Q: What does r2SCAN on r2SCAN+rVV10 geometries give for a surface Mo atom (bonded to O and 10 Mo, and to F and N of the adsorbate; 1.1 Å below the adsorbate-free surface's top heavy atom) beside reacted NF3 (split into N (on Mo) and 3 × F (on Mo)) on Mo(110), with half a layer of O in threefold hollows (2×1) (coverage 0.89 per nm²) (remark: other products may be lower)?
A: The Bader charge of Mo (ground state) is 0.80 e and the Bader charge of Mo (with the core hole, counting its charge) is 0.35 e.

Q: What does r2SCAN on r2SCAN+rVV10 geometries give for a Mo atom (in Cl4Mo; bonded to 4 Cl, and to 3 Rh of the surface) of the adsorbed product of the step MoCl5 → MoCl4* + Cl* on bare Rh(111) (coverage 1.01 per nm²) (remark: the product may have lower forms)?
A: The Bader charge of Mo (ground state) is 1.39 e and the local spin moment of Mo (ground state) is 1.18 μB.

Q: What does DFT (r2SCAN) give for Mo replacing Co (MoCo) in cobalt disilicide (No. 225)?
A: The Bader charge of Mo is -0.13 e, the magnetic moment of Mo is 0.0 μB, the relaxation volume is 10.3 Å³ and the shortest Mo-Si distance is 2.36 Å.

Q: What does r2SCAN on r2SCAN+rVV10 geometries give for a Mo atom (in Cl3HMoS; bonded to 3 Cl and S, and to O of the surface) of the adsorbed product of the step O-MoCl4* + H2S → O-MoCl3(SH)* + HCl (earlier: MoCl5 binds at O-H and loses Cl as HCl) on (101)-oriented α-cristobalite SiO2 with a single-silanol surface concentration of 4.9 × 10¹⁴ cm⁻² (coverage 0.61 per nm²) (remark: the product may have lower forms)?
A: The Bader charge of Mo (ground state) is 2.07 e and the local spin moment of Mo (ground state) is 0.83 μB.

Q: What does r2SCAN+rVV10 give for single Mo atom on free-standing ML 1H-MoS2 with an in-plane S divacancy, both vacancies in the top face at adjacent sites (where it lands from above)?
A: The Bader charge of Mo is 0.56 e, the Hirshfeld moment of Mo is 1.31 μB, the net spin moment is 2 μB, the shortest Mo-Mo distance is 2.43 Å and the shortest Mo-S distance is 2.49 Å.

Task: estimate the r2SCAN+rVV10 result for Mo single atom + V_Se(top) + V_Se(bottom), same column, in free-standing 1H-MoSe2 monolayer (where it lands).
Answer: Bader charge of Mo 0.30 e, Hirshfeld moment of Mo 0.00 μB, net spin moment 0 μB, shortest Mo-Mo distance 2.39 Å and shortest Mo-Se distance 2.78 Å

Q: What does DFT (r2SCAN) give for a Mo atom (bonded to 1 O at 2.08 Å, 9 Mo at 2.63 to 3.14 Å and 1 Al at 3.04 Å; in the electrode's outer plane) in a stack of amorphous Al2O3 between Mo(110) electrodes (remark: one small model of the interface; the stack has a lower, rebuilt form)?
A: The Bader charge of Mo (ground state) is 0.23 e.

Task: estimate the DFT (r2SCAN) result for an interstitial Mo atom in fluorinated silicate glass (SiOF) containing 7% F (charge +1, mean over cells' lowest sites) (remark: the glass is a bond-switching model).
Answer: Bader charge of Mo 0.90 e and net spin moment 5 μB

Q: What does r2SCAN+rVV10 give for one Mo adatom on freestanding intact graphene with the in-plane lattice expanded by 4% biaxially (where it lands)?
A: The Bader charge of Mo is 0.34 e and the shortest Mo-C distance is 2.39 Å.

Q: What does DFT (r2SCAN) give for the P–vacancy complex (PS–VS) in 2H-molybdenum(IV) sulfide (No. 194) (2H polytype, at the measured lattice, charge -1, atom: Mo with 4 S at 2.37 to 2.39 Å and 1 P at 2.40 Å, 2.4 Å from the defect)?
A: The Bader charge of Mo (ground state) is 1.00 e and the change in the Bader charge of Mo (from the perfect crystal) is -0.24 e.

Task: estimate the DFT (r2SCAN) result for an extra Mo atom in H-free amorphous silicon oxycarbide with 9% C (charge 0, mean over cells) (remark: the glass is a bond-switching model).
Answer: Bader charge of Mo (at the transition state of migration) 0.69 e, net spin moment (at the transition state of migration) 4 μB, distance from Mo to its nearest atom (at the transition state of migration) 2.17 Å and strain energy of the glass (at the transition state of migration) 3.45 eV

Q: What does DFT (r2SCAN) give for a Mo atom (bonded to 1 O at 2.00 Å and 10 Mo at 2.57 to 3.18 Å; in the electrode's outer plane) in a stack of monoclinic HfO2(010) between Mo(110) electrodes with 5.6 more O per nm² (remark: one small model of the interface)?
A: The Bader charge of Mo (ground state) is 0.40 e.

Task: estimate the DFT (r2SCAN) result for Mo_i in amorphous HfSiO4 (charge +1, mean over cells' lowest sites) (remark: a learned potential made the glass).
Answer: Bader charge of Mo 1.17 e and net spin moment 3.7 μB

Q: What does r2SCAN on r2SCAN+rVV10 geometries give for a Mo atom (in ClMoO2; bonded to 2 O and Cl, and to Si of the surface) of the adsorbed product of the step Si-H* + MoO2Cl2 → Si-MoO2Cl* + HCl on dimerized Si(100) (2×1) with a monolayer of H, one on each dimer atom (coverage 0.85 per nm²) (remark: the product may have lower forms)?
A: The Bader charge of Mo (ground state) is 2.00 e.

Task: estimate the DFT (r2SCAN) result for vacancy-assisted Mo migration in RuTi (No. 221) (on Ti's site, paired with a vacancy of Ti).
Answer: Bader charge of Mo (in the lowest state) 0.62 e, magnetic moment of Mo (in the lowest state) 0.0 μB, relaxation volume (in the lowest state) -6.0 Å³, shortest Mo-Ru distance (in the lowest state) 2.59 Å and shortest Mo-Ti distance (in the lowest state) 3.07 Å

Task: estimate the DFT (r2SCAN) result for an extra Mo atom in amorphous WSi2 (relaxed from the largest voids, mean over sites) (remark: a learned potential made the glass).
Answer: Bader charge of Mo (at the easiest hop's saddle) 0.22 e, Bader volume of Mo (at the easiest hop's saddle) 15.2 Å³, magnetic moment of Mo (at the easiest hop's saddle) 0.0 μB and distance from Mo to its nearest atom (at the easiest hop's saddle) 2.37 Å

Q: What does r2SCAN on r2SCAN+rVV10 geometries give for a Mo atom (bonded to 6 C) of intact adsorbed Mo(CO)6 on bare monoclinic HfO2(-111) (coverage 0.76 per nm²)?
A: The Bader charge of Mo (ground state) is 1.42 e, the Bader charge of Mo (with the core hole, counting its charge) is 1.11 e and the adsorbate's gain of Bader electrons with the core hole (which overstates the charge transfer) is 0.16.

Q: What does DFT (r2SCAN) give for Mo replacing Ti (MoTi) in titanium diboride (No. 191)?
A: The Bader charge of Mo is 1.01 e, the magnetic moment of Mo is 0.0 μB, the relaxation volume is 0.0 Å³, the shortest Mo-B distance is 2.39 Å and the shortest Mo-Ti distance is 3.02 Å.

Task: estimate the r2SCAN+rVV10 result for one Mo atom on free-standing monolayer 1T-PtSe2 with one Se vacancy in the upper face (where it lands from below).
Answer: Bader charge of Mo 0.74 e and shortest Mo-Se distance 2.56 Å

Q: What does DFT (r2SCAN) give for Mo_i in amorphous Ru37Ta37N26 (relaxed from the largest voids, mean over sites) (remark: a learned potential made the glass)?
A: The Bader charge of Mo (at the easiest hop's saddle) is 0.83 e, the Bader volume of Mo (at the easiest hop's saddle) is 14.3 Å³, the magnetic moment of Mo (at the easiest hop's saddle) is 0.0 μB and the distance from Mo to its nearest atom (at the easiest hop's saddle) is 2.08 Å.

Task: estimate the DFT (r2SCAN) result for vacancy-assisted Mo migration in nickel monosilicide (No. 62) (on Ni's site, paired with a vacancy of Ni, axes b < a < c).
Answer: Bader charge of Mo (in the lowest state) 0.15 e, magnetic moment of Mo (in the lowest state) 0.0 μB, relaxation volume (in the lowest state) 2.4 Å³, shortest Mo-Si distance (in the lowest state) 2.36 Å and shortest Mo-Ni distance (in the lowest state) 2.66 Å

Q: What does r2SCAN+rVV10 give for single Mo atom on freestanding InSe monolayer with one Se vacancy in the top Se layer (where it lands from below)?
A: The Bader charge of Mo is 0.71 e, the Hirshfeld moment of Mo is 4.27 μB, the net spin moment is 4 μB and the shortest Mo-Se distance is 2.64 Å.

Q: What does r2SCAN on r2SCAN+rVV10 geometries give for a Mo atom (in ClMoO2; bonded to 2 O and Cl, and to 2 O of the surface) of the adsorbed product of the step O-H* + MoO2Cl2 → O-MoO2Cl* + HCl on InGaZnO4 (amorphous, 6.9 surface OH per nm²) (coverage 0.86 per nm²) (remark: one small patch, and a learned potential made the glass; the surface is metastable, as it has a lower form; the product may have lower forms)?
A: The Bader charge of Mo (ground state) is 2.61 e.

Task: estimate the r2SCAN+rVV10 result for one Mo atom on free-standing pristine monolayer 1H-WS2 (where it lands).
Answer: Bader charge of Mo 0.48 e, Hirshfeld moment of Mo 4.81 μB, net spin moment 6 μB and shortest Mo-S distance 2.65 Å

Task: estimate the r2SCAN+rVV10 result for single molybdenum adatom on suspended monolayer TiS2 (1T polytype) without defects (where it lands).
Answer: Bader charge of Mo 0.85 e, Hirshfeld moment of Mo 0.00 μB, net spin moment 0 μB, shortest Mo-S distance 2.26 Å and shortest Mo-Ti distance 2.80 Å

Task: estimate the DFT (r2SCAN) result for substitutional Mo on the W site in amorphous W50Si20N30 (mean over sites) (remark: a learned potential made the glass).
Answer: Bader charge of Mo 0.89 e, Bader volume of Mo 13.8 Å³, magnetic moment of Mo 0.0 μB and distance from Mo to its nearest atom 2.04 Å

Task: estimate the DFT (r2SCAN) result for Mo_{i} migration in TiAlN2 (No. 141) (an ordered alloy).
Answer: Bader charge of Mo (in the lowest state) 1.27 e, magnetic moment of Mo (in the lowest state) 0.0 μB, relaxation volume (in the lowest state) 23.7 Å³, shortest Mo-N distance (in the lowest state) 2.11 Å and shortest Mo-Ti distance (in the lowest state) 2.54 Å

Q: What does DFT (r2SCAN) give for Mo_i in amorphous InGaZnO4 (charge +5, mean over cells) (remark: a learned potential made the glass; charge or spin leaves the guest in some cells; a saddle is unconfirmed)?
A: The Bader charge of Mo (at the transition state of migration) is 2.60 e, the net spin moment (at the transition state of migration) is 1 μB, the distance from Mo to its nearest atom (at the transition state of migration) is 1.74 Å and the strain energy of the glass (at the transition state of migration) is 16.36 eV.

Q: What does DFT (r2SCAN) give for Mo_i in amorphous W36Si14N50 (relaxed from the largest voids, mean over sites) (remark: a learned potential made the glass)?
A: The Bader charge of Mo (at rest) is 1.33 e, the Bader volume of Mo (at rest) is 14.3 Å³, the magnetic moment of Mo (at rest) is 0.3 μB and the distance from Mo to its nearest atom (at rest) is 2.04 Å.

Q: What does rev-vdW-DF2 give for Mo single atom + V_S(top) + V_S(bottom), same column, in free-standing 1H-NbS2 monolayer (where it lands)?
A: The Bader charge of Mo is 0.21 e, the Hirshfeld moment of Mo is 0.00 μB, the net spin moment is 0 μB, the shortest Mo-S distance is 2.40 Å and the shortest Mo-Nb distance is 2.50 Å.

Task: estimate the DFT (r2SCAN) result for Mo on Al's site in α-Al2O3 (R-3c) (charge +3, atom: Mo with 6 O at 1.83 to 1.99 Å, part of the defect).
Answer: Bader charge of Mo (ground state) 2.85 e